Within DFT-PBE, NiPt3GeSi3 (Pm) (-1.2% biaxial strain in the (010) plane) is found to have a mean atomic volume of 14.8 Å^3/atom.

InScAlAs$_{3}$ (Imm2, no. 44) was studied in DFT-PBEsol, where its effective mass of electrons equals 0.15 m_e.